Calculated properties

Q: What does rev-vdW-DF2 give for the reaction PF2* → PF* + F* on Ni/Si-terminated NiSi(111) (remark: the surface itself rearranges)?
A: The r(F···P) of the scissile bond in the transition structure is 1.84 Å, the TS imaginary mode frequency with a frozen slab (absolute value) is 206 cm⁻¹, the Bader charge on the adsorbate in the transition state (net) is -0.78 e and the ZPE correction to Ea,fwd is -0.03 eV.